DFT results

the reaction Ir(acac)3(g) + 3/2 SiH4(g) → Ir(s) + 3/2 SiH3OC(CH3)(CHC(CH3)(O))(g) + 3 C2H4(g) + 3/2 CO2(g), acac: acetylacetonate by RPBE//rev-vdW-DF2 (remark: this method missed its lab check, putting depositions too far uphill) => electronic reaction energy -0.60 eV, reaction free energy with each gas at 1 bar (200 °C) -3.63 eV, reaction free energy with each gas at 1 bar (300 °C) -4.22 eV, reaction free energy with each gas at 1 bar (400 °C) -4.82 eV
reaction MoO2Cl2(g) + 4 CH3OH(g) → Mo(s) + 4 CO(g) + 5 H2(g) + 2 HCl(g) + 2 H2O(g) by RPBE//rev-vdW-DF2 (remark: this method missed its lab check, putting depositions too far uphill) => electronic reaction energy 6.47 eV, reaction free energy with each gas at 1 bar (200 °C) 0.19 eV, reaction free energy with each gas at 1 bar (300 °C) -0.83 eV, reaction free energy with each gas at 1 bar (400 °C) -1.85 eV
the reaction Ti(N(CH3)2)3Cp(g) + 2 SiH3CH3(g) → TiSi2(s) + CpH(g) + HN(CH3)2(g) + 2 CH3NCH2(g) + 2 H2(g) + 2 CH4(g) by rev-vdW-DF2 (remark: this method missed its lab check, putting depositions too far uphill) => electronic reaction energy 2.17 eV, reaction free energy with each gas at 1 bar (200 °C) -1.19 eV, reaction free energy with each gas at 1 bar (300 °C) -1.85 eV, reaction free energy with each gas at 1 bar (400 °C) -2.50 eV
reaction 19 HfSi(s) + HfCp2Cl2(g) → 19/2 HfSi2(s) + 10 HfC(s) + 1/2 HfCl4(g) + 5 H2(g) by rev-vdW-DF2 (remark: this method missed its lab check, putting depositions too far uphill) => electronic reaction energy -5.40 eV, reaction free energy with each gas at 1 bar (200 °C) -9.36 eV, reaction free energy with each gas at 1 bar (300 °C) -9.87 eV, reaction free energy with each gas at 1 bar (400 °C) -10.42 eV
reaction Zr(N(CH3)2)3Cp(g) + 2/3 Si3H8(g) → ZrSi2(s) + 3 CH3NCH2(g) + 5/2 C2H4(g) + 5/3 H2(g) by optB88-vdW//rev-vdW-DF2 (remark: this method missed its lab check, putting depositions too far uphill) => electronic reaction energy 3.86 eV, reaction free energy with each gas at 1 bar (200 °C) -0.10 eV, reaction free energy with each gas at 1 bar (300 °C) -0.87 eV, reaction free energy with each gas at 1 bar (400 °C) -1.63 eV
the reaction 1/2 [NiCl2]2(g) + chd(g) → Ni(s) + C6H6(g) + 2 HCl(g), chd: 1,3-cyclohexadiene by RPBE//rev-vdW-DF2 (remark: this method missed its lab check, putting depositions too far uphill) => electronic reaction energy -0.89 eV, reaction free energy with each gas at 1 bar (200 °C) -1.80 eV, reaction free energy with each gas at 1 bar (300 °C) -1.95 eV, reaction free energy with each gas at 1 bar (400 °C) -2.10 eV
Pt(PF₃)₄ (g) + 4 O₃ (g) = Pt (s) + 4 POF₃ (g) + 4 O₂ (g) by optB88-vdW//rev-vdW-DF2 (remark: this method missed its lab check, putting depositions too far uphill) => electronic reaction energy -14.89 eV, reaction free energy with each gas at 1 bar (200 °C) -16.77 eV, reaction free energy with each gas at 1 bar (300 °C) -17.17 eV, reaction free energy with each gas at 1 bar (400 °C) -17.54 eV
reaction W(CH3)6(g) + (CH3)2NNH2(g) → W(s) + CH3NCH2(g) + HCN(g) + 5 CH4(g) by r2SCAN+rVV10//rev-vdW-DF2 (remark: this method missed its lab check, putting depositions too far uphill) => electronic reaction energy -4.17 eV, reaction free energy with each gas at 1 bar (200 °C) -7.67 eV, reaction free energy with each gas at 1 bar (300 °C) -8.34 eV, reaction free energy with each gas at 1 bar (400 °C) -9.00 eV
the reaction RuCl2(CO)3(g) + Al(CH3)3(g) → RuAl(s) + 1/2 C2H6(g) + 2 CH3Cl(g) + 3 CO(g) by rev-vdW-DF2 (remark: this method missed its lab check, putting depositions too far uphill) => electronic reaction energy 1.01 eV, reaction free energy with each gas at 1 bar (200 °C) -1.02 eV, reaction free energy with each gas at 1 bar (300 °C) -1.42 eV, reaction free energy with each gas at 1 bar (400 °C) -1.81 eV
overall reaction Mo(C₆H₆)₂(g) + 2 SiH₃CH₃(g) = MoSi₂(s) + 7 C₂H₂(g) + 5 H₂(g) by r2SCAN+rVV10//rev-vdW-DF2 (remark: this method missed its lab check, putting depositions too far uphill) => electronic reaction energy 16.01 eV, reaction free energy with each gas at 1 bar (200 °C) 8.62 eV, reaction free energy with each gas at 1 bar (300 °C) 7.30 eV, reaction free energy with each gas at 1 bar (400 °C) 5.96 eV
reaction [Al(N(CH3)2)3]2(g) + 1/2 [RhCl(CO)2]2(g) → RhAl(s) + Al(N(CH3)2)2Cl(g) + 4 CH3NCH2(g) + 2 CO(g) + 2 H2(g) by r2SCAN+rVV10//rev-vdW-DF2 (remark: this method missed its lab check, putting depositions too far uphill) => electronic reaction energy 6.77 eV, reaction free energy with each gas at 1 bar (200 °C) 0.30 eV, reaction free energy with each gas at 1 bar (300 °C) -0.86 eV, reaction free energy with each gas at 1 bar (400 °C) -2.02 eV
reaction Cu(hfac)(vtms)(g) + 4 O2(g) + 5/3 NH3(g) → Cu(s) + vtms(g) + 5 CO2(g) + 5/6 N2(g) + 6 HF(g), hfac: hexafluoroacetylacetonate, vtms: vinyltrimethylsilane, SiC5H12 by RPBE//rev-vdW-DF2 (remark: this method missed its lab check, putting depositions too far uphill) => electronic reaction energy -18.89 eV, reaction free energy with each gas at 1 bar (200 °C) -23.42 eV, reaction free energy with each gas at 1 bar (300 °C) -24.30 eV, reaction free energy with each gas at 1 bar (400 °C) -25.20 eV
the reaction Ru(hfac)2(CO)2(g) + 7/9 (CH3)3CNH2(g) → Ru(s) + 4 CF3CHO(g) + 13/9 CH3CCH(g) + 7/9 HCN(g) + 2 CO(g), hfac: hexafluoroacetylacetonate by r2SCAN+rVV10//rev-vdW-DF2 (remark: this method missed its lab check, putting depositions too far uphill) => electronic reaction energy 9.99 eV, reaction free energy with each gas at 1 bar (200 °C) 3.71 eV, reaction free energy with each gas at 1 bar (300 °C) 2.54 eV, reaction free energy with each gas at 1 bar (400 °C) 1.38 eV
reaction 2 ScSi(s) + Si2Cl6(g) → 2 ScCl3(s) + 4 Si(s) by optB88-vdW//rev-vdW-DF2 (remark: not checked against measurements) => electronic reaction energy -6.45 eV, reaction free energy with each gas at 1 bar (200 °C) -5.40 eV, reaction free energy with each gas at 1 bar (300 °C) -5.19 eV, reaction free energy with each gas at 1 bar (400 °C) -4.99 eV
reaction 3 MoO2Br2(g) + 7 SiCl4(g) + 11 H2(g) → Mo3Si(s) + 6 SiBrCl3(g) + 10 HCl(g) + 6 H2O(g) by rev-vdW-DF2 (remark: this method missed its lab check, putting depositions too far uphill) => electronic reaction energy 3.90 eV, reaction free energy with each gas at 1 bar (200 °C) 3.41 eV, reaction free energy with each gas at 1 bar (300 °C) 3.08 eV, reaction free energy with each gas at 1 bar (400 °C) 2.76 eV
reaction Ni(iPr-amd)2(g) + 5/2 [AlH(CH3)2]2(g) → NiAl3(s) + 2 Al(iPr-amd)(CH3)2(g) + CH3(g) + 5 CH4(g), iPr-amd: N,N'-diisopropylacetamidinate by RPBE//rev-vdW-DF2 (remark: this method missed its lab check, putting depositions too far uphill) => electronic reaction energy -6.22 eV, reaction free energy with each gas at 1 bar (200 °C) -8.43 eV, reaction free energy with each gas at 1 bar (300 °C) -8.92 eV, reaction free energy with each gas at 1 bar (400 °C) -9.40 eV
reaction Co(tmeda)Cl2(g) + H2O(g) → Co(s) + tmeda(g) + 1/2 O2(g) + 2 HCl(g), tmeda: tetramethylethylenediamine by r2SCAN+rVV10//rev-vdW-DF2 (remark: this method missed its lab check, putting depositions too far uphill) => electronic reaction energy 3.96 eV, reaction free energy with each gas at 1 bar (200 °C) 2.75 eV, reaction free energy with each gas at 1 bar (300 °C) 2.55 eV, reaction free energy with each gas at 1 bar (400 °C) 2.35 eV
reaction Ti(N(CH3)2)3Cp(g) + SiH3CH3(g) → TiSi(s) + 3 CH3NCH2(g) + 5/2 C2H4(g) + CH4(g) by rev-vdW-DF2 (remark: this method missed its lab check, putting depositions too far uphill) => electronic reaction energy 3.84 eV, reaction free energy with each gas at 1 bar (200 °C) 0.32 eV, reaction free energy with each gas at 1 bar (300 °C) -0.37 eV, reaction free energy with each gas at 1 bar (400 °C) -1.06 eV
reaction 13 Al(CH3CH(CH2)CH3)3(g) + 3 TiI4(g) → Ti3Al(s) + 12 Al(CH3CH(CH2)CH3)2I(g) + 15/2 CH3CH(CH3)CH3(g) + 15/2 CH3C(CH2)CH3(g) by RPBE//rev-vdW-DF2 (remark: this method missed its lab check, putting depositions too far uphill) => electronic reaction energy -4.06 eV, reaction free energy with each gas at 1 bar (200 °C) -13.02 eV, reaction free energy with each gas at 1 bar (300 °C) -14.80 eV, reaction free energy with each gas at 1 bar (400 °C) -16.57 eV
reaction Ni(EtCp)2(g) + Si2H6(g) → NiSi2(s) + EtCpH(g) + cyclo[C(CHCH3)CHCHCHCH](g) + 3 H2(g), EtCpH: 1-ethylcyclopentadiene by r2SCAN+rVV10//rev-vdW-DF2 (remark: this method missed its lab check, putting depositions too far uphill) => electronic reaction energy -0.81 eV, reaction free energy with each gas at 1 bar (200 °C) -2.65 eV, reaction free energy with each gas at 1 bar (300 °C) -2.99 eV, reaction free energy with each gas at 1 bar (400 °C) -3.34 eV
reaction Ti(C6H6)2(g) + (CH3)3CNH2(g) → TiN(s) + 2 C6H6(g) + CH3C(CH2)CH3(g) + 3/2 H2(g) by RPBE//rev-vdW-DF2 (remark: this method missed its lab check, putting depositions too far uphill) => electronic reaction energy -2.33 eV, reaction free energy with each gas at 1 bar (200 °C) -4.26 eV, reaction free energy with each gas at 1 bar (300 °C) -4.59 eV, reaction free energy with each gas at 1 bar (400 °C) -4.91 eV
reaction MoBr4(g) + NH3(g) → MoN(s) + 1/2 Br2(g) + 3 HBr(g) by RPBE//rev-vdW-DF2 (remark: this method missed its lab check, putting depositions too far uphill) => electronic reaction energy 1.88 eV, reaction free energy with each gas at 1 bar (200 °C) 0.85 eV, reaction free energy with each gas at 1 bar (300 °C) 0.71 eV, reaction free energy with each gas at 1 bar (400 °C) 0.56 eV
reaction Ti(CH3CH(CH3)O)4(g) + 3 Al(CH3)3(g) → Al3Ti(s) + 4 CH3CHCH2(g) + 5/3 CH3CCH(g) + 4 CO(g) + 73/6 H2(g) by r2SCAN+rVV10//rev-vdW-DF2 (remark: this method missed its lab check, putting depositions too far uphill) => electronic reaction energy 20.42 eV, reaction free energy with each gas at 1 bar (200 °C) 6.98 eV, reaction free energy with each gas at 1 bar (300 °C) 4.74 eV, reaction free energy with each gas at 1 bar (400 °C) 2.48 eV
the reaction Co(iPr-dad)2(g) + 2/3 Si3H8(g) → CoSi2(s) + 2 iPr-dad(g) + 8/3 H2(g), iPr-dad: 1,4-diisopropyl-1,4-diazabutadiene by RPBE//rev-vdW-DF2 (remark: this method missed its lab check, putting depositions too far uphill) => electronic reaction energy -1.81 eV, reaction free energy with each gas at 1 bar (200 °C) -3.79 eV, reaction free energy with each gas at 1 bar (300 °C) -4.16 eV, reaction free energy with each gas at 1 bar (400 °C) -4.53 eV
the reaction RhCp(CO)2(g) + 25/4 O2(g) → Rh(s) + 5 CO2(g) + 2 CO(g) + 5/2 H2O(g) by optB88-vdW//rev-vdW-DF2 (remark: this method missed its lab check, putting depositions too far uphill) => electronic reaction energy -25.16 eV, reaction free energy with each gas at 1 bar (200 °C) -26.39 eV, reaction free energy with each gas at 1 bar (300 °C) -26.67 eV, reaction free energy with each gas at 1 bar (400 °C) -26.94 eV
reaction Al(CH3CH(CH2)CH3)3(g) + 3 Cu(P(CH3)3)Cp(g) → Cu3Al(s) + 3 CpH(g) + 3 CH3C(CH2)CH3(g) + 3 P(CH3)3(g) by rev-vdW-DF2 (remark: this method missed its lab check, putting depositions too far uphill) => electronic reaction energy 0.25 eV, reaction free energy with each gas at 1 bar (200 °C) -3.53 eV, reaction free energy with each gas at 1 bar (300 °C) -4.24 eV, reaction free energy with each gas at 1 bar (400 °C) -4.93 eV
the reaction 5 HfBr4(g) + 8 SiHCl3(g) + 10 H2(g) → Hf5Si4(s) + 4 SiCl4(g) + 20 HBr(g) + 8 HCl(g) by optB88-vdW//rev-vdW-DF2 (remark: this method missed its lab check, putting depositions too far uphill) => electronic reaction energy 28.65 eV, reaction free energy with each gas at 1 bar (200 °C) 22.88 eV, reaction free energy with each gas at 1 bar (300 °C) 21.75 eV, reaction free energy with each gas at 1 bar (400 °C) 20.64 eV
reaction TaH3Cp2(g) + 2/3 Si3H8(g) → TaSi2(s) + 2 CpH(g) + 19/6 H2(g) by r2SCAN+rVV10//rev-vdW-DF2 (remark: this method missed its lab check, putting depositions too far uphill) => electronic reaction energy -0.54 eV, reaction free energy with each gas at 1 bar (200 °C) -2.61 eV, reaction free energy with each gas at 1 bar (300 °C) -3.03 eV, reaction free energy with each gas at 1 bar (400 °C) -3.45 eV